First-principles data

Calculations on the neutral point defect Se_S in trigonal ordered PtS0.4Se1.6 in P-3m1 (45-atom simulation cell) with r²SCAN+rVV10 yield a density of states within about 0.4 eV of the Fermi level of 0.211 states/eV per atom.
With LAK, we obtain for hexagonal MoS4Zr in P-6m2 (remark: doubtful) a density of states within about 0.4 eV of the Fermi level of 0.146 states/eV per atom.
Calculations on orthorhombic CaGaPt in Pnma with r²SCAN+rVV10+SOC yield a density of states within about 0.4 eV of the Fermi level of 0.502 states/eV per atom.
With DFT (PBEsol), we obtain for Co5Pt4Pd in P4/mmm a density of states within about 0.4 eV of the Fermi level of 1.190 states/eV per atom, a spin polarisation near the Fermi level of -58.66 % and a largest spin moment on one atom of 1.850 μB.
Calculations on the point defect P_Se in monoclinic PtSSe in P21/m (doped with 25% phosphorus) with DFT (LDA) (remark: doubtful: the average over energy may be far from the value at the Fermi level itself, and can even change the other way) yield a density of states within about 0.4 eV of the Fermi level of 0.200 states/eV per atom.
With DFT (PBEsol), we obtain for the neutral point defect V_N (site 2 of 3) in trigonal N6Ti5Zr in P-3m1 (48-atom simulation cell) a density of states within about 0.4 eV of the Fermi level of 0.393 states/eV per atom.
Calculations on the point defect O_N in hexagonal zirconium nitride in P63/mmc (1 out of 18) with DFT (PBE) yield a density of states within about 0.4 eV of the Fermi level of 0.281 states/eV per atom.
Calculations on monoclinic IrPdPt2Si4 in Pm (at a (001) biaxial strain of +2%, indices referred to the ordered structure's axes) with rVV10 yield a density of states within about 0.4 eV of the Fermi level of 0.242 states/eV per atom.
With DFT (PBE), we obtain for the neutral point defect V_Sn in cubic PbSnTa6 in Pm-3 (32-atom simulation cell) (remark: doubtful: the average over energy may be far from the value at the Fermi level itself, and can even change the other way) a density of states within about 0.4 eV of the Fermi level of 1.042 states/eV per atom.
Calculations on orthorhombic CHfZr in Pmn21 with optB86b-vdW yield a density of states within about 0.4 eV of the Fermi level of 0.653 states/eV per atom.
With DFT (PBE), we obtain for a neutral Si-on-Ge antisite (next to 1 Si and 3 Sn) in SnSi2Ge3 in P3m1 (24-atom cell) a density of states within about 0.4 eV of the Fermi level of 0.061 states/eV per atom.
Calculations on the point defect Ag_Pt (next to 2 Au and 10 Pt) in orthorhombic AuPt3 in Cmmm (doped with 8.33% silver) with RPBE yield a density of states within about 0.4 eV of the Fermi level of 0.986 states/eV per atom.
With PBE+D3(BJ), we obtain for GaB6As in C2 a density of states within about 0.4 eV of the Fermi level of 0.134 states/eV per atom.
With DFT (r2SCAN), we obtain for the point defect Zr_Hf in rhombohedral ordered Hf0.2Ti0.8N in R-3m (1 out of 4) a density of states within about 0.4 eV of the Fermi level of 0.400 states/eV per atom.
With DFT (PBEsol), we obtain for the neutral point defect V_Si (8-fold site) in orthorhombic GeSiTaTi in Pmm2 (32-atom simulation cell) a density of states within about 0.4 eV of the Fermi level of 0.581 states/eV per atom.
With rev-vdW-DF2, we obtain for the point defect Ta_Mo in hexagonal MoSe4Ti in P-6m2 (1 out of 4) a density of states within about 0.4 eV of the Fermi level of 0.467 states/eV per atom.
With DFT (PBEsol), we obtain for the point defect Cr_Mo in hexagonal HfMoN2 in P-6m2 (1 out of 9) (remark: doubtful) a density of states within about 0.4 eV of the Fermi level of 0.515 states/eV per atom, a net spin moment of the cell of 2.497 μB and a largest spin moment on one atom of 1.956 μB.
Calculations on monoclinic AgAu4In5 in Pm with DFT (LDA) yield a density of states within about 0.4 eV of the Fermi level of 0.320 states/eV per atom.
With DFT (PBE), we obtain for the neutral point defect V_Ni in orthorhombic AsNiP in Pca21 (24-atom simulation cell) a density of states within about 0.4 eV of the Fermi level of 0.355 states/eV per atom.
With DFT (r2SCAN), we obtain for orthorhombic Nb2Re2ScTa in Imm2 a density of states within about 0.4 eV of the Fermi level of 0.479 states/eV per atom and an energy of mixing from ScNb3Re2 and ScTa3Re2 in the Cm structure of 17.07 meV/atom.
Calculations on B substituting for N in Zr2CN in Pmmm (under +3% of biaxial strain in the (100) plane ({110} on the underlying cubic axes), 1 in 8) with DFT (LDA) yield a density of states within about 0.4 eV of the Fermi level of 0.232 states/eV per atom.
With optB88-vdW, we obtain for the neutral point defect C_i in hexagonal Cu4Ge2Hf3 in P-62m (27-atom simulation cell) a density of states within about 0.4 eV of the Fermi level of 0.301 states/eV per atom.
Calculations on Se substituting for S (next to 2 Hf and 2 Te) in a sheet of Hf2Te3S3 (8.33% Se) with DFT (r2SCAN) (remark: doubtful: this method may have relaxed the cell to another structure than the given one) yield a density of states within about 0.4 eV of the Fermi level of 0.117 states/eV per atom.
With DFT (PBEsol), we obtain for the point defect Hf_Ti in orthorhombic titanium monosilicide in Cmmm (doped with 25% hafnium) a density of states within about 0.4 eV of the Fermi level of 0.611 states/eV per atom.